First-principles data

LDA (VWN) predicts that TiNbCo2NiAl [C2/m] (remark: doubtful: it includes the strain energy of another functional's geometry) has a mixing energy relative to Ti$_2$Co$_2$NiAl and Nb$_2$Co$_2$NiAl in the Cmmm structure of 26.80 meV/atom.